Computed values

amorphous In-Ga oxide (In:Ga = 1:1), O atom (neighbours Ga at 1.88 Å (which has 5 O), Ga at 2.02 Å (5 O), In at 2.20 Å (6 O), In at 2.23 Å (5 O)), defect-free, quenched sample 2, 1 eV broadening, energy scale calibrated to ZnO's measured peak
functional: r2SCAN with a full core hole
remark: not checked against measurements; a learned potential made the glass
O K-edge XAS peak cross-section (1st of 3 peaks): 1.15 Mb
absolute height of the 2nd of 3 peaks in the oxygen K-edge absorption spectrum: 1.04 Mb
O K-edge XAS peak height (absolute cross section, 3rd of 3 peaks): 0.83 Mb